DFT (r2SCAN) predicts that Zn2CdMgTe4 (#82) has a density of 5.14 g/cm³, an energy above competing phases of 10 meV/atom and a cohesive energy of 2.53 eV/atom.

DFT (r2SCAN) gives Nb10C7 (#12) a surface energy of the lowest termination of the easiest face at the C-rich limit of 2.07 J/m² and a work function of the lowest termination of the easiest face at the C-rich limit of 3.75 eV.

rev-vdW-DF2 predicts that BiSb2Te3 (#164) has a formation energy of -0.1 eV per atom.

DFT (r2SCAN) gives Al2PdSr2(110) surface (#15) a work function of 2.5 eV.

DFT (r2SCAN) predicts that Mn5V3Ti4(311) surface (#38) has a surface energy of 2.3 J/m².

DFT (r2SCAN) gives SnFe3 (#221) a bulk modulus of 141 GPa.

DFT (r2SCAN) predicts that the (001) surface of MgZr4N5 (I4/m) has an adsorption energy of whole H2O in r2SCAN of -0.64 eV.

r²SCAN+U gives Mn3Ca2O8(100) surface (#12) (on: anion) an adsorption energy of H on an anion of -0.53 eV.